{"formula": "Zn₂MgO₃", "sg": "Cc", "case": "ε_[001] = -1.5%, uniaxial", "xc": "DFT-PBEsol", "d_max from Zn to its first coordination shell [Å]": 1.992, "avg. transverse strain ε_T [%]": 0.528}
{"formula": "Co2P", "sg": "Fm-3m", "case": "on the lattice of Ir2P", "xc": "DFT-PBEsol", "net magnetic moment μ [Bohr magnetons per atom]": 0.0}
{"formula": "ZnMgSi₂O₆", "sg": "R3", "case": "with the lattice vectors of MgZnGe₂O₆", "xc": "DFT-PBE", "mean distance to the closest neighbouring atom [Å]": 1.894, "mean distance d_avg of the 6 nearest atoms from the Si site [Å]": 1.867}
{"formula": "rhombohedral germanium(II) telluride", "case": "biaxial ε_∥ = +3%, (0001) plane", "expt.": "unstrained GeTe (R3m): optical gap 0.5 eV", "xc": "HSE06@PBE", "calculated band gap E_g [eV]": 0.5}